DFT results

At the HSE06 level, LiCa3RuO6 [R-3c] shows a calculated direct gap Eg^dir of 2.89 eV and a crystallographic density Dx of 4.11 g/cc.